## reaction Rh(EtCp)(chd)* → Rh(cyclo[CH2CHCHCHCHCH])(EtCp)* + H* on Rh(211) precovered with 7.9 O per nm², 1.78 nm² cell, chd: 1,3-cyclohexadiene
r²SCAN+rVV10//rev-vdW-DF2 results
remark: the same calculation in rev-vdW-DF2 missed its lab check on clean surfaces' barriers; the layer rearranges into a higher form than its reference, and a lower one may exist; the slab's lower magnetic state isn't used
energy of the activated complex relative to the reactant in the gas phase: -0.83 eV
E_TS(covered) − E_TS(clean), both relative to the gas phase: 2.85 eV

## decomposition of surface-bound HCOOH to surface-bound HCOO and H on Ir(211) with 9.1 coadsorbed CO per nm², 1.09 nm² cell
RPBE//rev-vdW-DF2 results
remark: any barrier to entering the layer is left out
energy of the activated complex relative to the reactant in the gas phase: 1.24 eV

## reaction SiH3CH3* → CH3* + SiH3* on Si-terminated tetragonal MoSi2(112) precovered with 6.5 CH3 per nm², 1.24 nm² cell
RPBE//rev-vdW-DF2 results
remark: the layer has a lower arrangement that the search missed; the barrier may be far too high, as the path may not begin at the reactant's lowest pose; the surface itself rearranges; counts from the reactant's rearranged layer; the top may be too high, as its layer is in a higher form than the reactant's; may include a further rebuilding of the surface
energy of the activated complex relative to the reactant in the gas phase: 4.13 eV
E_TS(covered) − E_TS(clean), both relative to the gas phase: 2.51 eV

## reaction AlCl3* → AlCl2* + Cl* on Al-terminated θ-CuAl2(001) precovered with 2.2 acac per nm², 1.83 nm² cell, acac: acetylacetonate
rev-vdW-DF2 results
remark: this method missed its lab check on clean surfaces' barriers; the saddle has no imaginary mode on a rigid slab; the surface itself rearranges; counts from the reactant's rearranged layer; the top may be too high, as its layer is in a higher form than the reactant's
energy of the activated complex relative to the reactant in the gas phase: -1.39 eV

## reaction AlCpCl2* → AlCpCl* + Cl* on Al-terminated NiAl(100)
r²SCAN+rVV10//rev-vdW-DF2 results
remark: the same calculation in rev-vdW-DF2 missed its lab check
energy of the activated complex relative to the reactant in the gas phase: -2.87 eV

## elementary step (CH3)3CNH2* → CH3C(CH2)(CH3)NH2* + H* on Br-covered Mo(110) with 5.3 preadsorbed Br atoms per nm², 1.12 nm² cell
RPBE//rev-vdW-DF2 results
remark: the layer rearranges into a higher form than its reference, and a lower one may exist; any barrier to entering the layer is left out
energy of the activated complex relative to the reactant in the gas phase: 1.57 eV

## the reaction Zn(C2H5)2* → Zn(C2H5)* + C2H5* on Ru(0001) precovered with 9.8 O per nm², 1.02 nm² cell
RPBE//rev-vdW-DF2 results
remark: any barrier to entering the layer is left out
energy of the activated complex relative to the reactant in the gas phase: 0.35 eV

## O2* decomposition into 2 O* over O-covered, Si-terminated tetragonal WSi2(112) (12.9 O/nm² before reaction), 1.24 nm² cell
r²SCAN+rVV10//rev-vdW-DF2 results
remark: the same calculation in rev-vdW-DF2 missed its lab check on clean surfaces' barriers; the surface itself rearranges; the layer rearranges into a higher form than its reference, and a lower one may exist; may include a further rebuilding of the surface; any barrier to entering the layer is left out
energy of the activated complex relative to the reactant in the gas phase: -2.29 eV